Computed values

Crystal  Symmetry  System  Theory  Result
MoO2F  P63/m  temperature: 300  Boltzmann equation in r2SCAN+U  average frequency-normalised phonon broadening at room temperature at the r2SCAN+U level 2.8 %; coherence fraction κ<sub>C</sub>/κ<sub>L</sub> at room temperature (r2SCAN+U, BTE) 6.96 %
NaGaSnP<sub>2</sub>  P6<sub>3</sub>mc, #186  -  r2SCAN+rVV10  rigidity modulus 34 GPa; modulus of elasticity 84 GPa